Simulation summary

formula, space group, system, functional, remark, result
P vacancy near the HfO₂/InP(001) (In-terminated) interface, -, "2.0 Å into the InP from interface 2, the lower cation-terminated (001) face of InP against HfO2, at a site bonded to 4 In, Fermi level at the VBM of InP, against black P", HISS, one site in one model; includes a wider rearrangement of the stack; not checked against measurements, formation energy (charge 0) 3.04 eV; formation energy (charge -1) 4.49 eV
"atomic N adsorbed on hydroxylated MgO(111), with 13.1 bridging OH per nm²", -, coverage of 1.09 nm⁻², RPBE-D3//r²SCAN+rVV10, "not checked against measurements; at best metastable, as a reacted form is lower in r2SCAN+rVV10", adsorption energy (negative if bound) -0.15 eV; adsorption energy (against half a free N2 molecule) 4.91 eV
quartz (silica), "P3₂21, no. 154", "pair made of Cu in an interstitial position and B substituting for Si (Cuᵢ–B_Si), net spin moment: 1 μB for charge -1, 0 μB for charge -2, metastable defect configuration for charge -2", DD-r²SCAN + one-dimensional multiphonon theory with HSE06 coupling, "one charge is never the lowest (negative U); the repulsion is overstated; such values missed their lab check badly, and real capture can be far faster", direct multiphonon capture cross-section at 300 K (electron capture at charge -1) 2.3e-18 cm²
platinum dialuminide, "Fm-3m, no. 225", "fluorite lattice, [100] tensile loading under constant 4 GPa hydrostatic confinement, all other strains free to relax, stress and strain as increments from the hydrostatic preload", RPBE, -, true tensile stress (at 1% tensile strain) 0.83 GPa; true tensile stress (at 2.5% tensile strain) 1.98 GPa; true tensile stress (at 5% tensile strain) 3.82 GPa; true tensile stress (at 7.5% tensile strain) 5.46 GPa
"bare Mo(211) following nitrogen adsorption, 16.5 × 10¹⁴ cm⁻² N added", -, "reaction NH3(g) → N(surface) + 3/2 H2(g), 0.97 nm² slab cell", RPBE//r²SCAN+rVV10, "r2SCAN+rVV10 missed its lab check; a rebuilt layer, which a real surface needn't reach; its electronic state is in doubt; r2SCAN+rVV10's magnetism here may be an artefact", mean reaction energy (from zero up to this coverage) 0.03 eV
reactant complex of the gas-phase abstraction Ir(Me-amd)(CO)2 + Cl → Ir(CH3NC(CH3)NCH2)(CO)2 + HCl, -, "doublet; Me-amd: N,N'-dimethylacetamidinate", PW6B95-D3(BJ)//ωB97X-D3(BJ), not checked against measurements, enthalpy at 298 K relative to the separated reactants -177.1 kJ/mol
monoclinic ZrO2, P21/c, "Os on Zr's site, charge -1, spin 1/2, about C1 symmetry, nucleus: O with 1 Os at 2.01 Å and 2 Zr at 2.01 to 2.15 Å, 2.01 Å from the atom with the most spin", PBEsol on HSE06 geometries, -, isotropic ¹⁷O hyperfine coupling a -3.40 MHz; axial ¹⁷O hyperfine coupling b (A∥ = a + 2b) -6.76 MHz; quadrupole coupling eQVzz/h of ¹⁷O -3.20 MHz; net spin on the atom (in its Voronoi cell) 0.051 electrons
hexagonal La2O3, P-3m1, "Ge on La's site next to Ge on La's site, charge +1, spin 1/2, about C1 symmetry, nucleus: La with 7 O at 2.31 to 3.03 Å, 4.89 Å from the atom with the most spin", HSE06, this charge is never the stable one, net spin on the atom (in its Voronoi cell) 0.004 electrons; net p spin on the atom (in its PAW sphere) 0.001 electrons; net d spin on the atom (in its PAW sphere) 0.001 electrons
the reaction HCOOH* → COOH* + H* on Ru(0001) precovered with 1.9 (Cp) per nm², -, 1.59 nm² cell, rev-vdW-DF2, not checked against measurements, reaction energy (each species adsorbed separately) -0.89 eV
aluminum nitride, -, "Sb substituting for N (SbN), charge +3, spin 3/2, about C3v symmetry, nucleus: N with 4 Al at 1.83 to 1.92 Å, 3.17 Å from the atom with the most spin, mean of 6 alike", DD-PBE0 on HSE06 geometries, the ground state is unsure, isotropic ¹⁴N hyperfine coupling a 3.34 MHz; axial ¹⁴N hyperfine coupling b (A∥ = a + 2b) 1.54 MHz; net spin on the atom (in its Voronoi cell) 0.084 electrons
amorphous Al₂O₃ sandwiched between Mo(110) electrodes with 6.2 additional O atoms/nm², -, Mo atom (bonded to 1 H at 1.89 Å and 8 Mo at 2.62 to 3.19 Å; bonded to the added H; in the electrode's outer plane) at H on O's site (1.0 Å outside the electrode's outer plane) in a stack, r²SCAN ΔSCF, "atoms' shifts narrowly missed their lab check; one small model of the interface; the stack has a lower, rebuilt form", "core-level Mo 3d5/2 binding energy (from the Fermi level, calibrated to one measured line) 227.99 eV; core-level Mo 3d binding-energy shift (relative to the mean line inside the electrode without the defect) -0.07 eV"
the reaction Al(N(CH3)2)2(Cp)* → Al(N(CH3)2)2* + (Cp)* on Al-terminated NiAl(100), -, -, harmonic transition-state theory on r²SCAN+rVV10//rev-vdW-DF2, "the same calculation in rev-vdW-DF2 missed its lab check on barriers; an adsorbate's ring lies on the surface, and has nearly left its metal", log10 of the forward rate constant in s⁻¹ (200 °C) 3.4; log10 of the forward rate constant in s⁻¹ (300 °C) 5.6; log10 of the forward rate constant in s⁻¹ (400 °C) 7.1
bare (111)-oriented aluminum surface, -, "C atom (bonded to H, O and 2 C) of intact adsorbed iPrOH, surface coverage 0.91 nm⁻²", r²SCAN ΔSCF on r²SCAN+rVV10 geometries, "its lab check passed, but had no case like this; the hole is probably overscreened in this small cell", "core-level C 1s binding energy (from the Fermi level, calibrated to one measured line) 287.46 eV"
"Co/α-MoO₃(010) (single adatom, clean surface)", -, prior to any reaction with the substrate, rev-vdW-DF2, the same calculation in r2SCAN+rVV10 missed its lab check; an atom lies within the surface, binding energy against the free atom (positive if bound) 4.49 eV
aqueous-phase Si-N cleavage by HF + HCl in Si(NH₂)F₂-NHSiH₃ (SiN cluster model), -, "3 additional explicit water molecules, 1 M preassociated etchant, associative pathway", PBE0-D3(BJ)/SMD//B3LYP-D4, "this method missed its lab check; in ωB97M-V/SMD it lies below a neighboring minimum, so is no barrier from that side", "Gibbs energy of the third transition state relative to the separated reactants (Si-O forms, 25 °C) -39.8 kJ/mol"
O vacancy with added H near the interface of amorphous Al₂O₃ on β-Ga₂O₃(-201), -, "6.0 Å deep, β-Ga₂O₃ side of interface 1", HSE06, one site in one model, "net spin moment (charge state +1) 0.00 μB; length of the H atom's shortest bond, to Ga (charge state +1) 1.654 Å; intrinsic atomic orbital (IAO) charge of the H atom (charge state +1) -0.20 e"
silicon, -, "pair made of Co in an interstitial position and a Zn substitutional (Coᵢ–Zn_Si), charge -1, spin 1, about C3v symmetry, nucleus: Co with 1 Zn at 2.40 Å and 9 Si at 2.48 to 2.78 Å, part of the defect and with the most spin", r²SCAN on HSE06 geometries, not checked against measurements, quadrupole coupling eQVzz/h of ⁵⁹Co 5.17 MHz
Cu substituting for Ti at the Σ13 (510)[001] symmetric tilt grain boundary in rock-salt TiN, -, one solute atom per 0.91 nm², RPBE, not checked against measurements; the solute relaxes over 1 Å off that site, segregation energy from a substitutional site in bulk TiN (negative if bound) (most stable site) -0.75 eV
gaseous Hf(CH2tBu)Cl3, -, name: trichloro(neopentyl)hafnium, binary-encounter-Bethe (BEB) theory on G0W0 levels//ωB97X-D3(BJ), not checked against measurements, peak total electron-impact ionization cross section 28.8 Å²; electron energy at the peak of the ionization cross section 70 eV
a-In–Ga–Zn–O with cation ratio In:Ga:Zn = 2:1:2, -, "In atom (bonded to 6 O; 2.65 Å from the defect) at interstitial H (charge +1; as a hydroxyl; nearest metals Zn at 2.5 Å, Zn at 2.5 Å, Ga at 2.5 Å, In at 2.7 Å and In at 3.2 Å)", r²SCAN, "not checked against measurements; a learned potential made the glass; without the cell's charged background, about 0.2 eV higher per unit of positive charge; with the core hole its sign may differ", initial-state In 1s binding-energy shift (relative to its element's mean in the defect-free film) 0.15 eV; initial-state In 1s binding-energy shift (relative to the same atom without the defect) 0.35 eV
amorphous InGaZnO₄ surface with 6.9 OH groups per nm², -, "band of the bend of OH bonded to Ga (mixed with the bend of OH bonded to two Zn; one mode per cell) at the reacting site before the step O-SiH3* + H2O → O-SiH2(OH)* + H2 (earlier: SiH3(NiPr2) binds at O-H and loses NiPr2 as HNiPr2), 1.2 nm² per periodic cell", PBEsol, "not checked against measurements; one small patch, and a learned potential made the glass; rough, from few k-points", "infrared intensity (per cell, summed over both in-plane directions) 110 km/mol"
Ge₄SeS₃, "P-1, no. 2", "C substituting for Ge (CGe), ordered alloy, Wyckoff position 2i with 2 S and 1 Se neighbors at an average distance of 2.47 Å", G0W0 from r²SCAN + r²SCAN+rVV10 relaxation energies, not converged with the cell's size; not checked against measurements, transition level above valence band (-1/-2) 1.45 eV
reaction of H₃PO₄ with SiF₃–OSiH₃ (model compound for SiO₂) that cleaves the Si–O linkage in aqueous solution, -, "no further explicit solvent waters, etchant at 1 M, associative pathway", LC-ωPBE-D3(BJ)/SMD//B3LYP-D4, this method missed its lab check, "Gibbs energy of the reactant complex relative to the separated reactants (25 °C) 24.0 kJ/mol; Gibbs energy of the first transition state relative to the separated reactants (Si-O forms, 25 °C) 28.4 kJ/mol; Gibbs energy of the first intermediate relative to the separated reactants (adduct, 25 °C) 20.1 kJ/mol; Gibbs energy of the second intermediate relative to the separated reactants (adduct, 25 °C) 43.2 kJ/mol; Gibbs energy of the third transition state relative to the separated reactants (Si-O breaks, 25 °C) 58.3 kJ/mol; Gibbs energy of the product complex relative to the separated reactants (25 °C) 40.7 kJ/mol"
hydroxylated w-ZnO(0001) with a bridging OH coverage of 5.6 nm⁻², -, "C atom (bonded to 3 H and N; one of 2 alike) of intact adsorbed HNMe2, surface coverage 0.92 nm⁻²", PBEsol ΔSCF on r²SCAN+rVV10 geometries, not checked against measurements; the slab has an unscreened polarization field; a bond of the surface opens, core-level C 1s binding-energy shift (relative to C bonded to 3 H and N in gaseous HNMe2) -1.78 eV
CH₂CCH₂ adsorbed on Al/Cu-terminated η2-CuAl (001) (b < c < a axis convention), -, -, detailed balance with unit sticking on rev-vdW-DF2, this method missed its lab check on binding energies, log10 of the desorption rate constant in s⁻¹ (200 °C) -6.9; log10 of the desorption rate constant in s⁻¹ (300 °C) -2.6; log10 of the desorption rate constant in s⁻¹ (400 °C) 0.4
the gas-phase insertion HfF4 + SiHCl → Hf(SiHClF)F3, -, -, ωB97M-V//ωB97X-D3(BJ), this method missed its lab check on activation energies, "transition-state enthalpy at 298 K (relative to the separated reactants, singlet path, step 2 of 2) -73.3 kJ/mol"
interstitial H near the interface of Si2N2O on Si(001), -, "0.5 Å into the Si from interface 1, bonded to 1 Si at charge +1, bonded to 1 Si at charge -1", r²SCAN, one site in one model; shallow levels aren't counted; includes a wider rearrangement of the stack, stable charge with the Fermi level at the VBM of Si 1 e; stable charge with the Fermi level at the CBM of Si -1 e
HZO, "Pc, no. 7", "pair made of an O monovacancy and Sc substituting for Hf (VO–ScHf), polar orthorhombic phase, Hf and Zr in alternate (001) planes, charge +2, spin 1/2, on the O site with 2 Hf and 1 Zr at a mean 2.11 Å, about C1 symmetry, nucleus: Zr with 7 O at 2.09 to 2.22 Å, 2.17 Å from the atom with the most spin", DD-PBE0 on HSE06 geometries, -, quadrupole coupling eQVzz/h of ⁹¹Zr 13.7 MHz; net spin on the atom (in its Voronoi cell) -0.012 electrons
the reaction SiH3CH3* → SiH2CH3* + H* on Ni-terminated δ-Ni2Si(100) (axes b < a < c) precovered with 2.9 PF3 per nm², -, 1.05 nm² cell, optB88-vdW//rev-vdW-DF2, "not checked against measurements; it may split as it lands; the layer rearranges into a higher form than its reference, and a lower one may exist", reaction energy (each species adsorbed separately) -0.31 eV
anatase TiO₂ (I41/amd) doped with H on 1.56% of the O sites (9.1×10²⁰ cm⁻³), -, "neutral dopants arranged periodically, fixed undoped r2SCAN cell, without spin-orbit interaction", r²SCAN, not checked against measurements, Fermi level above the conduction band edge (undoped host with as many electrons in jellium) 0.317 eV
bixbyite In2O3, Ia-3, "F on O's site next to a vacancy of In, on the In site with 6 O neighbours at a mean 2.19 Å, net spin 1 μB at charge +1 and 0 μB at charge 0", HSE06 + one-dimensional multiphonon theory, "one charge is never the lowest (negative U); a lower electronic state was found; the host also self-traps holes; from an extrapolated curve; such values missed their lab check badly, and real capture can be far faster", direct multiphonon capture cross-section at 300 K (hole capture at charge 0) 1.7e-15 cm²; direct multiphonon capture cross-section at 150 K (hole capture at charge 0) 1.6e-15 cm²; direct multiphonon capture cross-section at 450 K (hole capture at charge 0) 1.8e-15 cm²; direct multiphonon capture coefficient at 300 K (hole capture at charge 0) 9.1e-09 cm³/s; activation energy of the capture cross-section near 300 K (hole capture at charge 0) 0.00 eV
a Si vacancy with added 4 H near the interface of HfO2/SiO2 on Si0.75Ge0.25(001) strained to Si, -, "3.1 Å into the Si0.75Ge0.25 from interface 1, the upper (001) face of Si0.75Ge0.25 against SiO2", HSE06, one site in one model; not checked against measurements, binding energy (positive if bound) relative to 4 free H atoms (charge 0 before and after) 12.43 eV; binding energy (positive if bound) relative to 4 free H atoms (Fermi level at the VBM of Si0.75Ge0.25) 12.43 eV